First-principles data

NiSiN2 [No. 156], +4.5% shear strain between [11-20] and [0001]; GGA-PBEsol; N(E_F): 0.607 states/eV per atom; Fermi velocity averaged over the Fermi surface: 2.527 10⁵ m/s; total energy per atom referenced to zero strain: 3.799 meV/atom; stress in shear: 2.744 GPa
β-GaNi, on the lattice of NiAl; revTPSS; total magnetic moment per atom: 0.00 μ_B/atom